Formula & Space group & Functional & Remark & Frequency of the q = 0 transverse optical mode [cm-1] & experiment \\
\hline
zincite (ZnO) & - & revPBE+D3 & the highest polar mode's & 383 & zone-centre TO phonon = 410 cm⁻¹ (wurtzite, 298 K, E1, Raman spectroscopy) \\
cubic ZnCo$_2$O$_4$ & Fd$\bar{3}$m, cubic & HSE06+D3 & the highest polar mode's & 705 & - \\
rocksalt TiN & - & r2SCANh & - & 536 & - \\
rocksalt KCl & - & RPBE & - & 105 & zone-centre TO phonon = 143 cm⁻¹ (300 K, absorption spectra) \\
B3 AlP & - & rVV10 & - & 423 & zone-centre TO phonon = 54.3 meV, or 438 cm⁻¹ \\
B1 NbC & - & GGA-PBEsol & - & 541 & zone-centre TO phonon = 17 THz (zone-centre optical mode, TO and LO not distinguished) \\
zincblende ZnSe & F$\bar{4}$3m, cubic & r2SCAN meta-GGA & - & 204 & zone-centre TO phonon = 205 cm⁻¹ (single crystal, 298 K, approximate, undoped, Raman spectroscopy) \\
ZnGa$_2$O$_4$ spinel & - & r2SCAN0 & the highest polar mode's & 582 & - \\
t-Na$_3$PS$_4$ & - & GGA-PBEsol & the highest polar mode's & 551 & - \\
EuF2 & Fm-3m & r2SCANh & - & 191 & zone-centre TO phonon = 203 cm⁻¹ (fluorite, 80 K) \\
scheelite-type SrMoO4 & I41/a & PBE+U & the highest polar mode's & 786 & - \\
tiemannite (HgSe) & - & vdW-DF-cx & - & 122 & zone-centre TO phonon = 130 cm⁻¹ \\
zincblende GaP & F$\bar{4}$3m, cubic & PBE+D3 & - & 359 & zone-centre TO phonon = 10.97 THz (cubic) \\
rocksalt CoO & Fm$\bar{3}$m, cubic & BEEF-vdW & - & 298 & zone-centre TO phonon = 347 cm⁻¹ (rock-salt, neutron scattering) \\
calomel (HgCl) & - & BLYP & the highest polar mode's & 237 & - \\
chalcopyrite ZnGeP$_2$ & I$\bar{4}$2d, tetragonal & HSE06+D3 & the highest polar mode's & 422 & - \\
CsCl-type TlI & Pm-3m & vdW-DF3-opt2 & - & 35.3 & zone-centre TO phonon = 52 cm⁻¹ (CsCl type) \\
scheelite-type BaMoO$_4$ & - & PBE+D3 & the highest polar mode's & 795 & - \\
rock-salt SnTe & Fm-3m & optB86b-vdW & too near zero to be told from an imaginary frequency & 11.4 & zone-centre TO phonon = 3.2 meV (rock salt, 4 K) \\
CsCl-type CsI & Pm-3m & rev-vdW-DF2 & - & 62.9 & zone-centre TO phonon = 64.2 cm⁻¹ (CsCl type, infrared absorption) \\
c-ZrO$_2$ & - & r2SCANh & - & 252 & zone-centre TO phonon = 354 cm⁻¹ (fluorite) \\
olivine LiNiPO$_4$ & - & HSE06+D3 & D3 may have made this false; the highest polar mode's & 1171 & - \\
orthorhombic YFeO$_3$ & - & GGA-PBE & the highest polar mode's & 511 & - \\
stannite-type Cu$_2$CoSnS$_4$ & - & PBE+U & the highest polar mode's & 325 & - \\